Simulation summary

compound; symmetry; system; theory; remark; result
Zr₃TiN; Pm-3m; -; PBEsol+DMFT; -; "largest long-lived d-shell local moment in the paramagnetic state 0.437 μ_B; max. d-shell μ_inst 1.694 μ_B; quasiparticle mass enhancement 1.216"
TiSnTe₂Se₂; C2; -; PBEsol+DMFT; -; "largest long-lived d-shell local moment in the paramagnetic state 0.000 μ_B; max. d-shell μ_inst 1.513 μ_B"
RuCuBi₂O₆; R3; pressure: 2 GPa; PBEsol+DMFT; not the ground state; "largest long-lived d-shell local moment in the paramagnetic state 1.589 μ_B; max. d-shell μ_inst 1.976 μ_B"
β-NiMn; -; uniaxial strain ∥ [001]: +3%; PBEsol+DMFT; -; "largest long-lived d-shell local moment in the paramagnetic state 3.632 μ_B; max. d-shell μ_inst 3.765 μ_B"
PdHgS₂; P3m1; -; PBEsol+DMFT; -; "largest long-lived d-shell local moment in the paramagnetic state 0.059 μ_B; max. d-shell μ_inst 0.992 μ_B; quasiparticle mass enhancement 1.060"
CoPt3; Pm-3m; -; PBEsol+DMFT; -; "largest long-lived d-shell local moment in the paramagnetic state 1.759 μ_B; max. d-shell μ_inst 1.986 μ_B"
rutile FeO₂; -; -; PBEsol+DMFT; "not the ground state; doubtful: differences from other cells or methods may come from unequal k-meshes, smearings or other settings"; "largest long-lived d-shell local moment in the paramagnetic state 1.881 μ_B; max. d-shell μ_inst 2.325 μ_B; quasiparticle mass enhancement 4.633"
Pd₈NiPt; Cmmm; -; PBEsol+DMFT; -; "largest long-lived d-shell local moment in the paramagnetic state 0.665 μ_B; max. d-shell μ_inst 1.063 μ_B; quasiparticle mass enhancement 1.440"
NiB; I4₁/amd; -; PBEsol+DMFT; -; "largest long-lived d-shell local moment in the paramagnetic state 0.057 μ_B; max. d-shell μ_inst 1.056 μ_B; quasiparticle mass enhancement 1.200"
L12 TiIr3; Pm-3m; -; PBEsol+DMFT; -; "largest long-lived d-shell local moment in the paramagnetic state 0.057 μ_B; max. d-shell μ_inst 1.565 μ_B; quasiparticle mass enhancement 1.015"
Sc₂CoIn; P4/mmm; (100) in-plane biaxial strain of -1.5%; PBEsol+DMFT; -; "largest long-lived d-shell local moment in the paramagnetic state 0.566 μ_B; max. d-shell μ_inst 1.515 μ_B; quasiparticle mass enhancement 1.730"
MnAl; Pm-3m; +1.6% biaxial strain in (110), no Poisson relaxation; PBEsol+DMFT; -; "largest long-lived d-shell local moment in the paramagnetic state 2.657 μ_B; max. d-shell μ_inst 3.027 μ_B"